Computed values

formula	symmetry	method	result
Ac₂(CN₂)Se₂	C2/m, monoclinic	r2SCAN shifted to the HSE06 gap	refractive index n (λ → ∞) 2.26; optical dielectric constant 5.09; n(589 nm) 2.35; long-wavelength birefringence 0.292; optical birefringence at 589 nm 0.326; Abbe's number 18
K₂GaNpO₆	Fm-3m, cubic	r2SCAN shifted to the HSE06 gap	refractive index n (λ → ∞) 2.18; optical dielectric constant 4.77; n(589 nm) 2.31; energy at which direct absorption first reaches 1 per micrometre 3.52 eV; theoretical absorption onset relative to the band gap 0.83 eV; energy at which direct absorption first reaches 10 per micrometre 3.55 eV
6H hexagonal perovskite CsNiF₃	-	r2SCAN+U shifted to the HSE06 gap	refractive index n (λ → ∞) 1.60; optical dielectric constant 2.56; n(589 nm) 1.61; long-wavelength birefringence 0.005; optical birefringence at 589 nm 0.005; Abbe's number 69
Hf₂Pt₂InBi	I-42d, tetragonal	r2SCAN shifted to the HSE06 gap with spin–orbit coupling	refractive index n (λ → ∞) 4.10; optical dielectric constant 16.8; n(589 nm) 5.36; long-wavelength birefringence 0.030; optical birefringence at 589 nm 0.184; energy at which direct absorption first reaches 1 per micrometre 1.35 eV
CsPbBiI₆	P312, trigonal	r2SCAN+rVV10 shifted to the HSE06 gap	refractive index n (λ → ∞) 2.20; optical dielectric constant 4.82; n(589 nm) 2.36; long-wavelength birefringence 0.010; optical birefringence at 589 nm 0.024; Abbe's number 9.3
K₂Al₂Sb₂O₇	P-3m1, trigonal	r2SCAN shifted to the HSE06 gap	refractive index n (λ → ∞) 1.76; optical dielectric constant 3.10; n(589 nm) 1.80; long-wavelength birefringence 0.060; optical birefringence at 589 nm 0.074; Abbe's number 25
C₁₀H₁₅NO₂S	P2₁, monoclinic	r2SCAN+rVV10 shifted to the HSE06 gap	refractive index n (λ → ∞) 1.73; optical dielectric constant 3.00; n(589 nm) 1.77; long-wavelength birefringence 0.163; optical birefringence at 589 nm 0.184; Abbe's number 28
Tl(NH₃)₂Cl	C2/c, monoclinic	r2SCAN+rVV10 shifted to the HSE06 gap	refractive index n (λ → ∞) 1.82; optical dielectric constant 3.32; n(589 nm) 1.87; long-wavelength birefringence 0.038; optical birefringence at 589 nm 0.042; Abbe's number 22